DFT results

With r2SCAN-D4/SMD//B3LYP-D4, we obtain for Si–Si bond scission by OH⁻ in water for the silicon model cluster Si(OH)₃–SiH₂F (3 extra explicit H2O, [etchant] = 1 M, associative pathway) (remark: this method missed its lab check) a ΔG‡ at 25 °C (maximum rise in G from the reactants or any prior minimum) of 52.3 kJ/mol and a common logarithm of the transition-state theory (TST) rate per bond per second in 1 molar etchant at 25 °C of 3.6.